First-principles data

Calculations on BNbO<sub>4</sub> (F-43m) with vdW-DF2 (remark: doubtful: it includes the strain energy of another functional's geometry) yield a formation energy of -2.7 eV/atom.

Calculations on a neutral Sc-on-Co antisite in ScRh2CoB (P4/mmm) (30-atom cell, from the pure elements) with HSE06 (remark: doubtful: it includes the strain energy of another functional's geometry) yield a formation energy of 1.1 eV.